Computed values

LDA gives gallium at the silicon position (site 6 of 7) in ordered Ge0.3Si0.7 [Cm, no. 8] (1 of 21 replaced) an a-axis length of 12.82 angstrom, a lattice constant b of 3.864 angstrom, a lattice parameter c of 9.457 angstrom, a doped-site bond distance d_avg, averaged over the 4 nearest neighbours of 2.370 angstrom and a lattice volume change on a per-atom basis of 0.370 %.
PBE predicts that the (10-10) surface of In3Al3P3Sb2As [P31m] (18.9 Å film) has an electron affinity χ of 4.0 eV.
LDA predicts that Al2AsSb [R3m] has a calculated lowest direct band-gap energy E_dir of 0.505 eV.
LDA predicts that a two-dimensional crystal of W3S5Te [Cm, no. 8] (1 layer thick) (remark: doubtful) has an ionization potential (IP) of 5.3 eV.
PBEsol predicts that Hf3VO8 [C2/m] has a mean nearest-neighbour (NN) distance of hafnium for a coordination number of 6 of 2.077 angstrom.
LAK predicts that TaSnSe4 [P-3m1, no. 164] has a density of states within about 0.4 eV of the Fermi energy of 0.295 states/eV per atom.
RPBE gives SrPbRu2O6 [I-42m, no. 121] a density of states within about 0.4 eV of the Fermi energy of 0.573 states/eV per atom, a spin polarization near the Fermi level of -22.65 % and a largest single-site spin moment (m_max) of 1.003 μB.
PBEsol gives Cd2PCl [R3m, no. 160] an a-axis length of 4.283 angstrom and a lattice parameter c of 20.58 angstrom.